crystal; symmetry; case; theory; surface energy [J m-2]
lithium lead telluride (Li₂PbTe₂); P-3m1; (0001) surface; r2SCAN; 0.2